Computed values

compound, system, theory, remark, mean ICOHP of the intact back bonds to O before the modification (surface Sr bonded to 1 S of the added atoms) [eV], mean ICOHP of the intact back bonds to O after the modification (surface Sr bonded to 1 S of the added atoms) [eV]
"initially bare tetragonal SrTiO3(001), SrO-ended, after replacing 14.9 O per nm² by S", surface unit cell of 1.21 nm², r²SCAN+rVV10, "a rebuilt layer, which a real surface needn't reach; from a provisional projection; the slab may be too thin", -0.55, -0.60